Computed values

compound & symmetry & method & remark & bulk over shear modulus & longitudinal sound speed [km/s] & transverse sound speed [km/s] & mean sound speed [km/s] & Debye temperature [K] & minimum lattice thermal conductivity [W/(m K)] \\
\hline
MgTiPt & P-3m1 & r²SCAN & metallic, and in good metals electrons carry most of the heat & 2.41 & 4.58 & 2.37 & 2.65 & 309 & 0.79 \\
Bi5 Ca1 In2 & I4/mmm, #139 & r2SCAN+rVV10 & metallic, and in good metals electrons carry most of the heat & 5.19 & 2.58 & 1.01 & 1.15 & 110 & 0.27 \\
Al1 Hf6 Sn2 & P$\bar{6}$2m, #189 & r²SCAN & metallic, and in good metals electrons carry most of the heat & 1.84 & 4.26 & 2.39 & 2.66 & 285 & 0.65 \\
Cr5 Mn1 Si2 & P$\bar{4}$m2, #115 & r²SCAN & metallic, and in good metals electrons carry most of the heat & 0.93 & 6.97 & 4.63 & 5.07 & 667 & 1.8 \\
P3 S1 Y4 & I4/mmm, #139 & r²SCAN & metallic, and in good metals electrons carry most of the heat & 1.41 & 6.40 & 3.87 & 4.27 & 451 & 0.99 \\
C2 Fe1 Tb1 & Amm2, #38 & r²SCAN & metallic, and in good metals electrons carry most of the heat & 1.62 & 5.98 & 3.48 & 3.86 & 495 & 1.3 \\
K2P2O5F2 & C2/c & r²SCAN & - & 1.99 & 3.68 & 2.02 & 2.25 & 268 & 0.69 \\
KC3O3 & Fddd & r²SCAN & - & 2.59 & 3.95 & 1.99 & 2.23 & 274 & 0.75 \\